DFT results

When a (20$\bar{2}$3) slab of elemental terbium (Tb) (P6$_3$/mmc, No. 194) is calculated with r2SCAN+rVV10, the surface energy σ is 1.24 J/m^2. When a pyrochlore thulium stannate(331) slab is calculated with DFT (r2SCAN) (remark: may be polar), the surface energy σ is 1.54 J/m^2. When a F7 Rb2 Te1(11$\bar{1}$) slab (C2/c, No. 15) is calculated with DFT (r2SCAN), the surface energy σ is 0.16 J/m^2. When an O5 Pa1 V1(001) slab (Pbcm, No. 57) is calculated with r2SCAN+rVV10, the surface energy σ is 1.07 J/m^2. When the (33-1) surface of Hg3TeSe2 (Cc) is calculated with r2SCAN+rVV10, the surface energy σ is 0.29 J/m^2. We ran DFT (r2SCAN) on an Al3 Ge3 Y1(0001) slab (P6$_3$/mmc, No. 194) and found that its surface energy σ is 0.57 J/m^2. When ZrO2 (monoclinic, P21/c) is measured, the mean surface energy is 1.9 J/m² (surface enthalpy, derived from calorimetric data). We ran r2SCAN+rVV10 on a ferroelectric orthorhombic zirconium oxide(100) slab (remark: perhaps lowered by a distortion) and found that its surface energy σ is 1.70 J/m^2. When an O5 Ti2 V1(001) slab (C2/c, No. 15) is calculated with r2SCAN+U, the surface energy σ is 1.47 J/m^2. When the (21-30) surface of SbCl5 (P63/mmc) is calculated with r2SCAN+rVV10, the surface energy σ is 0.09 J/m^2. We ran DFT (r2SCAN) on an Ag2 Ge1 Hg1 S1 Te3(101) slab (P1, No. 1) (remark: perhaps lowered by a distortion) and found that its surface energy σ is 0.22 J/m^2. When a La3 O3 Se1(11$\bar{2}$3) slab (R$\bar{3}$, No. 148) is calculated with DFT (r2SCAN), the surface energy σ is 0.55 J/m^2. When a Pt1 Sn1 Te1(210) slab (P2$_1$3, No. 198) is calculated with DFT (r2SCAN), the surface energy σ is 0.90 J/m^2. We ran DFT (r2SCAN) on a (02$\bar{2}$1) slab of boron subphosphide (B$_6$P) (R$\bar{3}$m, No. 166) (remark: may be polar) and found that its surface energy σ is 3.03 J/m^2. When the (11-23) surface of ErNi3Al9 (R32) (no spin) is calculated with DFT (r2SCAN), the surface energy σ is 1.77 J/m^2. We ran r2SCAN+rVV10 on an ordered Mg$_{0.8}$Cd$_{0.2}$Te(121) slab (I$\bar{4}$, No. 82) and found that its surface energy σ is 0.59 J/m^2. We ran DFT (r2SCAN) on the (11-20) surface of Hf3MoZn2 (P-3m1) and found that its surface energy σ is 2.03 J/m^2.